hafnia in P3_121 | PBEsol (remark: doubtful) | formation energy from the elements: -3.25 eV atom⁻¹; vs lab value: HfO2 (phase not stated): formation enthalpy = -3.92 eV/atom (298 K)
Sb6C5O5 in Cm | PBEsol (remark: doubtful) | formation energy from the elements: 0.19 eV atom⁻¹
Ge4SSe7 in Pm | PBE+D3(BJ) | formation energy from the elements: -0.17 eV atom⁻¹
InGaSe2 in P-6m2 | PET-OMat-S+D3(BJ) (machine-learned potential) | formation energy from the elements: -0.51 eV atom⁻¹
TiMoGe2Si2 in F222 | PBE | formation energy from the elements: -0.35 eV atom⁻¹
RuIr3Ni2 in P3m1 | PET-OMat-S (machine-learned potential) | formation energy from the elements: 0.05 eV atom⁻¹
B6N3AsP2 in P31m | PET-OMat-S (machine-learned potential) | formation energy from the elements: -0.13 eV atom⁻¹
Ru2Ir in P-3m1 | PET-OMat-S (machine-learned potential) | formation energy from the elements: 0.03 eV atom⁻¹
1T'-tantalum ditelluride | optB88-vdW | formation energy from the elements: -0.32 eV atom⁻¹
MgAu2SnS4 in I-4 | r2SCAN (remark: doubtful: it includes the strain energy of another functional's geometry) | formation energy from the elements: -0.50 eV atom⁻¹
MgCaCl2Br2 in Cm | PET-OMat-S+D3(BJ) (machine-learned potential) | formation energy from the elements: -2.22 eV atom⁻¹
CaV2Si2O8 in P-3c1 | PBE+U | formation energy from the elements: -2.98 eV atom⁻¹
ZrTi2VSi4 in Pmm2 | PBE | formation energy from the elements: -0.46 eV atom⁻¹
BiSb3Se6, two-dimensional (2D) nanosheet | LAK (remark: doubtful: it includes the strain energy of another functional's geometry) | formation energy from the elements: -0.19 eV atom⁻¹
NbZr2O6 in P-3m1 | PBE | formation energy from the elements: -2.98 eV atom⁻¹
SnSi3O8 in C2/m, Cm order | r2SCAN | formation energy from the elements: -2.55 eV atom⁻¹